Mg-doped Σ13 (510)[001] symmetric tilt grain boundary in bcc Mo, one segregated atom for every 0.76 nm² of boundary by RPBE (remark: only its sign in r2SCAN was checked against measurements) → Δ(2γ_int) per solute atom in the Rice-Wang model, solute at its most stable site on either fracture surface (negative = embrittling) -1.30 eV
Cl solute at the Σ5(210)[001] STGB in fcc Ir, one segregated atom for every 0.83 nm² of boundary by RPBE (remark: only its sign in r2SCAN was checked against measurements; the fracture surfaces are metastable) → Δ(2γ_int) per solute atom in the Rice-Wang model, solute at its most stable site on either fracture surface (negative = embrittling) -4.98 eV
θ-CuAl2 with Co substituted on Cu sites at the (112)[1-10] symmetric tilt grain boundary, one segregated atom for every 0.83 nm² of boundary by DFT (r2SCAN) (remark: not checked against measurements; the fracture surfaces are metastable) → Δ(2γ_int) per solute atom in the Rice-Wang model, solute in the as-cleaved position (negative = embrittling) 0.81 eV, change in work of separation per unit area (solute left in its as-cleaved position) 0.16 J/m², surface segregation energy from a substitutional site in bulk CuAl2, solute left at its as-cleaved site (negative if bound) 0.27 eV
oxygen at a Σ = 17 (410)[001] symmetrical tilt boundary in an fcc copper bicrystal, one segregated atom for every 0.79 nm² of boundary by DFT-PBEsol (remark: only its sign in r2SCAN was checked against measurements) → Δ(2γ_int) per solute atom in the Rice-Wang model, solute at its most stable site on either fracture surface (negative = embrittling) -1.06 eV
substitutional Cl on the Al site at the Σ5 (210)[001] symmetric tilt grain boundary in L1₂-ordered Al3Sc, one segregated atom for every 1.12 nm² of boundary by DFT-PBEsol (remark: not checked against measurements) → Δ(2γ_int) per solute atom in the Rice-Wang model, solute at its most stable site on either fracture surface (negative = embrittling) -2.74 eV
Co at the (11-23)[1-100] symmetric tilt grain boundary in hcp Ru, one solute atom per 0.83 nm² by DFT-PBEsol (remark: only its sign in r2SCAN was checked against measurements) → Δ(2γ_int) per solute atom in the Rice-Wang model, solute in the as-cleaved position (negative = embrittling) -0.15 eV
F at the Cu(111)/TaN(0001) coincidence interface with Ta-terminated WC-type TaN, one impurity atom per 0.66 nm², near-coincidence match of 4:3 surface cells, in-plane rotation 30°, misfit accommodated by straining TaN -0.6% and -0.6% by RPBE (remark: the same calculation in r2SCAN missed its lab check; an idealized interface, with no sites tried inside the TaN; the two sides sheared, so it depends on the coverage; the conductor would break within itself first) → Rice-Wang change in work of separation per solute atom, solute on the Cu fracture surface (negative if embrittling) -1.44 eV
Cl substituting for Si at the Σ5 (310)[001] symmetric tilt grain boundary in fluorite CoSi2, one solute atom per 0.89 nm² by DFT-PBEsol (remark: not checked against measurements; a lower, rearranged form isn't counted; the fracture surfaces are metastable) → Δ(2γ_int) per solute atom in the Rice-Wang model, solute at its most stable site on either fracture surface (negative = embrittling) -2.33 eV
B_i at the Σ5 (310)[001] STGB of CsCl-type NiAl, one segregated atom for every 0.78 nm² of boundary by DFT (r2SCAN) (remark: not checked against measurements; the host has moments that may be an artifact) → Δ(2γ_int) per solute atom in the Rice-Wang model, solute at its most stable site on either fracture surface (negative = embrittling) 0.26 eV, ΔW_sep (solute at its lowest-energy fracture-surface site) 0.05 J/m², free surface segregation energy E_seg (bulk NiAl interstitial reference, solute in its lowest-energy site on either fracture surface, exothermic negative) -3.35 eV
In at the coincidence-lattice interface between Cu(111) and Si-terminated 3C-SiC(111), one impurity atom per 0.72 nm², near-coincidence match of 13:9 surface cells, in-plane rotation 13.9°, misfit accommodated by straining SiC -1.4% and -1.4% by RPBE (remark: the same calculation in r2SCAN missed its lab check; an idealized interface, with no sites tried inside the SiC; the conductor would break within itself first) → Rice-Wang change in work of separation per solute atom, solute on the Cu fracture surface (negative if embrittling) -0.87 eV
interfacial B in the Rh(111)/Ti-TiN(111) coincidence interface (Ti-terminated TiN), one impurity atom per 1.00 nm², near-coincidence match of 16:13 surface cells, in-plane rotation 13.9°, misfit accommodated by straining TiN -0.4% and -0.4% by DFT-PBEsol (remark: the same calculation in r2SCAN missed its lab check; an idealized interface, with no sites tried inside the TiN; the conductor would break within itself first) → Rice-Wang change in work of separation per solute atom, solute on the Rh fracture surface (negative if embrittling) 0.00 eV
S at the Cu(111)/Ta2N(0001) coincidence interface (trigonal Ta2N, Ta-terminated), one impurity atom per 0.72 nm², near-coincidence match of 13:9 surface cells, in-plane rotation 13.9°, misfit accommodated by straining Ta2N -1.2% and -1.2% by DFT-PBEsol (remark: the same calculation in r2SCAN missed its lab check; an idealized interface, with no sites tried inside the Ta2N; the conductor would break within itself first) → Rice-Wang change in work of separation per solute atom, solute on the Cu fracture surface (negative if embrittling) -1.15 eV
Cu-for-W substitution at the (112)[1-10] symmetric tilt grain boundary in WSi2 with the C11b structure, one segregated atom for every 0.82 nm² of boundary by DFT (r2SCAN) (remark: not checked against measurements) → Δ(2γ_int) per solute atom in the Rice-Wang model, solute in the as-cleaved position (negative = embrittling) -2.08 eV, change in work of separation per unit area (solute left in its as-cleaved position) -0.41 J/m², surface segregation energy from a substitutional site in bulk WSi2, solute left at its as-cleaved site (negative if bound) -2.60 eV
B_Si substitutional defect at the Σ5 (310)[001] symmetric tilt GB in NiSi2 (fluorite), one segregated atom for every 0.92 nm² of boundary by DFT-PBEsol (remark: not checked against measurements; the fracture surfaces are metastable; the cut leaves faces that lie above the crystal's plain ones) → Δ(2γ_int) per solute atom in the Rice-Wang model, solute in the as-cleaved position (negative = embrittling) 0.40 eV
Cl substituting for W at the coincidence interface of tetragonal WSi2(110) with Si-terminated 3C-SiC(111), one solute atom per 0.71 nm², matched at 4:9 surface cells, rotated by 0.2°, SiC strained by -1.7% and -2.5% by DFT (r2SCAN) (remark: this method missed its lab check; an idealized interface, with no sites tried inside the SiC; includes a transfer of charge that parted faces wouldn't have) → Rice-Wang embrittlement energy per solute atom, signed negative for embrittlers and positive for cohesion enhancers, solute ending up on the SiC fracture surface -4.32 eV, solute effect on work of separation, ΔW_sep per unit area, solute on the SiC cleavage surface -0.98 J/m²
substitutional Cl at the Al site of the Σ5 (210)[001] symmetric tilt grain boundary in CsCl-type RuAl, one segregated atom for every 1.19 nm² of boundary by DFT (r2SCAN) (remark: not checked against measurements; the host has moments that may be an artifact) → Δ(2γ_int) per solute atom in the Rice-Wang model, solute at its most stable site on either fracture surface (negative = embrittling) -3.75 eV, ΔW_sep (solute at its lowest-energy fracture-surface site) -0.50 J/m², surface segregation energy from a substitutional site in bulk RuAl, solute at its most stable site on either fracture surface (negative if bound) -4.89 eV